DFT results

r2SCAN+rVV10 + harmonic transition-state theory on rescaled r2SCAN geometries and vibrations run on VSi2 (space group No. 180), interstitial P (P_i) diffusion, kick-out path with P replacing lattice Si, slowest axis, lying in the (001) plane (remark: not checked against measurements; one saddle of the network is mostly a move of host atoms, with an assumed prefactor; a lower path may have been missed; most of the impurity would be trapped at vacancies, so a measured diffusivity would be lower) finished: log10 diffusivity (m²/s, T = 100 °C) = -26.0, log10 diffusivity (m²/s, T = 400 °C) = -17.1, log10 diffusivity (m²/s, T = 800 °C) = -13.0, effective activation energy of diffusivity, −k_B d(ln D)/d(1/T), at 400 °C = 1.46 eV, log₁₀ of the diffusivity prefactor in m²/s at 400 °C = -6.1
RPBE + harmonic transition-state theory on rescaled r2SCAN geometries and vibrations run on Ta4N3 (space group No. 139), interstitial C (C_i) diffusion, C onto N site with N pushed out, fastest direction in the (001) plane (remark: not checked against measurements; a lower path may have been missed) finished: log10 diffusivity (m²/s, T = 100 °C) = -60.3, log10 diffusivity (m²/s, T = 400 °C) = -35.7, log10 diffusivity (m²/s, T = 800 °C) = -24.3, effective activation energy of diffusivity, −k_B d(ln D)/d(1/T), at 400 °C = 4.08 eV, log₁₀ of the diffusivity prefactor in m²/s at 400 °C = -5.1
PBEsol + harmonic transition-state theory on rescaled r2SCAN geometries and vibrations run on NbB2 (space group No. 191), interstitial O (O_i) diffusion, direction of minimum diffusion coefficient: [001] (remark: not checked against measurements; the real crystal is probably full of vacancies, unlike this ideal one; most of the impurity would be trapped at vacancies, so a measured diffusivity would be lower) finished: log10 diffusivity (m²/s, T = 100 °C) = -20.0, log10 diffusivity (m²/s, T = 400 °C) = -13.9, log10 diffusivity (m²/s, T = 800 °C) = -11.0, effective activation energy of diffusivity, −k_B d(ln D)/d(1/T), at 400 °C = 1.02 eV, log₁₀ of the diffusivity prefactor in m²/s at 400 °C = -6.2